Simulation summary

Zn4SeS3 [R3m], Li on Zn's site | the study of a defect (r2SCAN, against HSE06's band edges) | E_form (mid-gap Fermi level, growth conditions favoring the defect) -0.26 eV
F1 O12 Ra5 V3 [P63/m] | r2SCAN+rVV10 | calculated bandgap energy 4.39 eV
TiSn4O10 [P-421m] | HSE06 | net spin moment 0.00 μ_B/atom
Be2 Se1 Te1 [I-42d] | r2SCAN | crystallographic density D_x 4.71 g/cc | energy above the convex hull of competing phases 28 meV atom⁻¹ | cohesive energy of the solid 3.77 eV/atom
Cs2SiS3 [C2/m] | HSE06 | lowest energy change on exchanging the positions of two dissimilar atoms 2.54 eV
Ag2Te3S [Cc], neutral Ag vacancy | r2SCAN+rVV10 | M_tot(with vacancy) − M_tot(pristine) 0.00 μ_B
Ac1 O3 Tl1 [P21/m] | r2SCAN | crystallographic density D_x 8.15 g/cc | energy above the convex hull of competing phases 31 meV atom⁻¹ | cohesive energy of the solid 5.00 eV/atom
YZrRu2 [P4/mmm], (001) surface | PBEsol | WF 2.57 eV